First-principles data

C8H14ClGaN6S2 (P-1) | r2SCAN+rVV10 shifted to the HSE06 gap | calculated onset above band gap 0.05 eV | onset of direct absorption at 10 per μm 2.36 eV | direct absorption at 589 nm 0.00 per μm | efficiency of an ideal solar cell 0.5 μm thick by direct absorption 14.2 %